DFT results

1. TlMgAuSe2 in #13: r2SCAN+rVV10 effective mass of electrons 0.42 m_0
2. Pd5Cu6Au in #65: r²SCAN single-crystal elastic constant C44 104 GPa, single-crystal elastic constant C55 104 GPa, single-crystal elastic constant C66 17.5 GPa
3. Hg2NpO4 in P-1: HSE calculated direct gap Eg^dir 2.08 eV
4. Zr(AsO4)F in C2/m: r²SCAN ⟨q_Bader⟩(Zr) 2.82 e, ⟨q_Bader⟩(As) 2.92 e, ⟨q_Bader⟩(O) -1.25 e, ⟨q_Bader⟩(F) -0.75 e